Calculated properties

HSE06+D3(BJ) predicts that monoclinic C₅H₄Br₂OS₂ in C2/c (at 1 GPa) has a calculated band gap E_g of 3.53 eV.
PBEsol gives monoclinic HgZnCu₄Ge₂S₂Se₆ in Cm (-1.5% biaxial strain in the (001) plane) an energy difference ΔE with respect to the unstrained lattice of 3.538 meV atom⁻¹ and an average in-plane stress (σ_xx + σ_yy)/2 (tensile > 0) of -1.718 GPa.
r²SCAN predicts that trigonal In₂Au₂Sb in P3̄m1 (+2% biaxial strain in the (0001) plane) (remark: doubtful) has a largest Au–ligand distance in the first coordination shell of 3.012 Å.
PET-MAD-S 1.6 (machine-learned potential) predicts that monoclinic TiSn₂HfS₈ in C2/m (+2.4% biaxial strain in the (001) plane) has a volume per atom of 23.5 A^3/atom.
r²SCAN predicts that tetragonal PdPt₄FeSb in P4/mmm has a formation energy from the elements of -0.32 eV/atom.
LDA gives Ta2Si in I4/mcm a density of states within about 0.2 eV of the Fermi energy of 0.572 states/eV per atom.
PET-OMat-S (machine-learned potential) predicts that trigonal Al₂Au₂Ni₂TiZr in P3m1 has a C44 of 51.81 GPa, a Poisson's ratio ν_H in the Hill approximation of 0.329, a polycrystalline P-wave velocity of 4.810 km/s, an isotropic aggregate V_S of 2.429 km/s and a Θ_D (elastic) of 320.8 K.
SevenNet-0 (machine-learned potential) gives orthorhombic Ni₂U in Cmcm (remark: without LO-TO splitting) a highest phonon wavenumber at q = 0 (without LO–TO splitting) of 240 cm-1.
r²SCAN+SOC gives Ge10H16O5 in P1 (at 2 GPa) a calculated band gap E_g of 3.33 eV.
SOGGA gives AgCo8 in I4/mmm a magnetic moment of 1.42 μB per atom.
evGW0@PBEsol predicts that tetragonal Y₂ZnSiN₄ in I4̄2m has a calculated band gap E_g of 1.58 eV.
PBEsol predicts that cubic Co₇Mn in Im3̄m has a formation energy from the elements of 0.10 eV/atom.
r²SCAN+SOC gives orthorhombic Bi₂Ba in Cmcm a density of states within about 0.2 eV of the Fermi energy of 0.436 states/eV per atom and a ΔE (vs. P21/m phase) of 20.20 meV atom⁻¹.
PBEsol predicts that orthorhombic PbPt₆Ta in Amm2 (-0.5% biaxial strain in the (100) plane) has a density of states within about 0.4 eV of the Fermi energy of 0.524 states/eV per atom, an energy difference ΔE with respect to the unstrained lattice of 0.677 meV atom⁻¹ and an average in-plane stress (σ_xx + σ_yy)/2 (tensile > 0) of -1.336 GPa.
MVS predicts that PbCdSnTe3 in Imm2 has a density of states within about 0.2 eV of the Fermi energy of 0.044 states/eV per atom.
HSE06 gives MnFe in P-6m2 (P-6m2 order with 56% unlike pairs) a calculated band gap E_g of 0.00 eV.
PET-OMat-S (machine-learned potential) predicts that rhombohedral Sn₄Pd₂Ag in R3̄m has a frequency of the lowest Γ-point optical mode (negative values denote imaginary frequencies) of 41.39 cm-1.
rev-vdW-DF2 predicts that monoclinic zirconium tritelluride (ZrTe₃) in P2₁/m has a density of states within about 0.2 eV of the Fermi energy of 0.336 states/eV per atom.
LDA gives tetragonal Al₂Ga₃P₂Sb₃ in I4̄m2 (+3% shear strain between [110] and [001]) a calculated smallest direct gap of 0.199 eV.
mTASK predicts that monoclinic Pb₂Te₃ in C2/c (remark: doubtful) has an electron effective mass m* of 0.47 m_0.
r²SCAN predicts that tetragonal Mo₂CrSiN₂ in P4mm has a calculated band gap E_g of 0.00 eV.
mBEEF gives monoclinic Co₃ZrGe₂Si₂ in Pm a density of states within about 0.2 eV of the Fermi energy of 0.595 states/eV per atom.
OFR2 predicts that Sb2O3 in C2/m (remark: doubtful: it includes the strain energy of another functional's geometry) has a formation energy from the elements of -1.17 eV/atom. As measured, Sb4O6 (phase not stated) has a formation enthalpy of -1408 kJ/mol (298 K).
PET-OMat-S (machine-learned potential) predicts that tetragonal BiNbTi in P4/nmm has a formation energy from the elements of 0.02 eV/atom.